Task: estimate the r2SCAN meta-GGA result for Nd2Ni3IrP4 (P-4m2).
Answer: ρ 8.47 g cm⁻³, decomposition energy (negative if stable) 83 meV/atom and Fermi-level density of states 0.40 per eV per atom

Q: What does r2SCAN meta-GGA give for Os3MgB4 (Cmcm, No. 63)?
A: The ρ is 12.62 g cm⁻³, the decomposition energy (negative if stable) is -14 meV/atom, the energy of cohesion is 6.61 eV/atom and the Fermi-level density of states is 0.29 per eV per atom.

Task: estimate the r2SCAN meta-GGA result for Co4Y3Ge2Si2 (I4/mmm, No. 139).
Answer: ρ 6.40 g cm⁻³, energy of cohesion 5.07 eV/atom and Fermi-level density of states 0.455 per eV per atom

Q: What does r²SCAN+rVV10 give for m-ZrLi2O3?
A: The ρ is 4.24 g cm⁻³, the decomposition energy (negative if stable) is -22 meV/atom and the energy of cohesion is 5.96 eV/atom.
Measurements on ZrLi2O3 (C2/c) find a density of 4150 kg/m³ (298 K, theoretical density).

Task: estimate the DFT (PBE) result for Cu4CsS3 (P4/mmm, No. 123).
Answer: ρ 5.18 g cm⁻³, decomposition energy (negative if stable) 54 meV/atom, energy of cohesion 3.41 eV/atom and Fermi-level density of states 0.53 per eV per atom

Q: What does r²SCAN+rVV10 give for SnSi2O6 (C2/c)?
A: The ρ is 4.17 g cm⁻³, the decomposition energy (negative if stable) is 51 meV/atom and the energy of cohesion is 5.99 eV/atom.

Q: What does r2SCAN meta-GGA give for UThSe2 (P4/mmm, No. 123)?
A: The ρ is 10.05 g cm⁻³, the decomposition energy (negative if stable) is 0 meV/atom, the energy of cohesion is 5.70 eV/atom and the Fermi-level density of states is 0.77 per eV per atom.

Task: estimate the r2SCAN meta-GGA result for BaNaSb (P-62m, No. 189).
Answer: ρ 4.39 g cm⁻³, decomposition energy (negative if stable) -76 meV/atom and energy of cohesion 2.96 eV/atom

Q: What does r2SCAN meta-GGA give for Sb2O3 (Pccn)?
A: The ρ is 5.66 g cm⁻³, the decomposition energy (negative if stable) is -55 meV/atom and the energy of cohesion is 4.13 eV/atom.
In experiments on it, the density is 5.7 g/cm³ (orthorhombic, approximate). In experiments on Sb2O3 (phase not stated), the cohesive energy is 4.14 eV per atom (heats of formation).

Task: estimate the r2SCAN meta-GGA result for RhCaSi3 (I4mm, No. 107).
Answer: ρ 4.41 g cm⁻³, decomposition energy (negative if stable) 11 meV/atom, energy of cohesion 4.95 eV/atom and Fermi-level density of states 0.37 per eV per atom

Q: What does r²SCAN+rVV10 give for sulvanite-type VCu3Te4?
A: The ρ is 6.25 g cm⁻³, the decomposition energy (negative if stable) is -28 meV/atom and the energy of cohesion is 3.69 eV/atom.

Q: What does r2SCAN meta-GGA give for ScIr4In4 (P-3m1)?
A: The ρ is 12.90 g cm⁻³, the decomposition energy (negative if stable) is 27 meV/atom, the energy of cohesion is 5.13 eV/atom and the Fermi-level density of states is 0.30 per eV per atom.